First-principles data

r2SCAN+rVV10 gives Pmn2_1 WTe2(001) on top of P6_3/mmc NiSb(0001) a shortest interatomic distance across the interface of 2.47 Å and a contact potential difference Φ(film) − Φ(substrate) of -0.05 eV.

r2SCAN+rVV10 gives the Mg(0001)–Si3N4(10−10) (β-silicon nitride structure) interface (remark: this method failed its lab check) a work of interfacial separation per unit area of 1.95 J/m^2, a work of adhesion (capped at twice the metal surface energy) of 1.33 J/m^2 and an equilibrium contact angle of 0 deg.

r2SCAN+rVV10 gives Fm-3m SnTe(110) on top of R-3m Sr3V2O8(01-12) an interface separation energy of 0.53 J/m^2, a shortest interatomic distance across the interface of 2.13 Å and an interface dipole of 1.24 eV.

r2SCAN+rVV10 with HSE06 band edges predicts that P4/mmm FeNi(100) on P-3m1 La2O3(0001) (remark: this method failed a lab check: a barrier's change between two metals on one substrate) has a φBn of 1.82 eV and a φBp of 3.45 eV.